Q: What does r²SCAN give for an N dangling bond backed by two Si in which O replaces the N, near the interface of Si2N2O on Si(001) (distance from interface 1 into the amorphous Si2N2O: 0.4 Å) (remark: one site in one model; the defect moves or rebonds away from this site; not checked against measurements)?
A: The passivation reaction energy (negative if exothermic) exchanging atoms with O2 molecules and N2 molecules (Fermi level at mid-gap of Si) is -3.16 eV.